crystal, method, remark, result
"tetragonal WB(001) grown on cubic ZrN(100), fit 2", r²SCAN+rVV10, -, work of separation (WoS) 2.69 J/m2; shortest interatomic distance across the interface 2.33 Å; work function difference (WB minus ZrN) 2.56 eV
B2 ErMg(110) grown on TiO2(110) [P4_2/mnm], r²SCAN+rVV10, this method failed a lab check: work of separation, work of separation (WoS) 2.96 J/m2
c-BN(111)B grown on orthorhombic PbCl2(001), r²SCAN+rVV10, -, work of separation (WoS) 0.763 J/m2; shortest interatomic distance across the interface 1.82 Å; interface dipole Δ 1.02 eV
P63mc BeO(11-20) on Fm-3m CaS(100), r²SCAN+rVV10, -, work of separation (WoS) 0.391 J/m2; shortest interatomic distance across the interface 2.36 Å; interface dipole Δ 0.141 eV
Ca(001) on top of Nb-terminated Nb2AlC(0001) (211 MAX type), r²SCAN+rVV10, -, interfacial cleavage energy 2.06 J/m2; adhesion work (no more than twice the surface energy of the metal) 1.10 J/m2; contact angle θ 0 °; vertical distance across the interface 2.84 Å
cubic Ta3Al2C(110) grown on rhombohedral RbDyS2(0001), r²SCAN+rVV10, this method failed a lab check: work of separation, work of separation (WoS) 0.389 J/m2
hexagonal LaSeF(0001) grown on rhombohedral Sb2TeSe2(0001), r²SCAN+rVV10, -, work of separation (WoS) 0.223 J/m2; shortest interatomic distance across the interface 3.23 Å
Amm2 BaTiO3(010) on Fm-3m HfO2(110), r²SCAN+rVV10, -, work of separation (WoS) 1.99 J/m2; shortest interatomic distance across the interface 1.93 Å; interface dipole Δ -0.111 eV
tetragonal MoSi2(110) grown on tetragonal ZnSiAs2(110), r²SCAN+rVV10, this method failed a lab check: work of separation, work of separation (WoS) 1.63 J/m2
Im-3m Fe(100) on P4/nmm BaHfN2(001), r²SCAN+rVV10, this method failed a lab check: work of separation, work of separation (WoS) 1.36 J/m2
P6/mmm NdGa2(10-11) on Fm-3m Al(100), r²SCAN+rVV10, -, work of separation (WoS) 2.01 J/m2; shortest interatomic distance across the interface 2.54 Å; work function difference (NdGa2 minus Al) -0.399 eV
rock-salt MgO(100) grown on rutile CoF2(110), r²SCAN+rVV10, -, work of separation (WoS) 0.863 J/m2; shortest interatomic distance across the interface 1.99 Å; interface dipole Δ -1.99 eV
"orthorhombic SrNbO3(010) grown on hexagonal Ru(10-10), fit 2", r²SCAN+rVV10, -, work of separation (WoS) 3.65 J/m2; shortest interatomic distance across the interface 2.17 Å; work function difference (SrNbO3 minus Ru) -3.01 eV
hexagonal Ru(0001) grown on rhombohedral MoS2(0001), r²SCAN+rVV10, this method failed a lab check: work of separation, work of separation (WoS) 1.66 J/m2
L12 NbIr3(110) grown on monoclinic Al2O3(100), r²SCAN+rVV10, this method failed a lab check: work of separation, work of separation (WoS) 1.45 J/m2
Na(110) on TaN-ended Ta2N(11−21) (ε-Fe2N structure), r²SCAN+rVV10, -, interfacial cleavage energy 1.10 J/m2; adhesion work (no more than twice the surface energy of the metal) 0.526 J/m2; contact angle θ 0 °; vertical distance across the interface 2.62 Å